{"formula": "AuPdSn₈", "sg": "C222, No. 21", "xc": "DFT-PBEsol", "remark": "doubtful", "density of states N(E) averaged over approximately E_F ± 0.2 eV [states/eV per atom]": 0.422}
{"formula": "Hg₂K", "case": "thin (110)-oriented layer, about 9 Å thick, with Zn for the outermost Hg", "xc": "WC", "remark": "doubtful", "density of states N(E) averaged over approximately E_F ± 0.2 eV [states/eV per atom]": 0.379}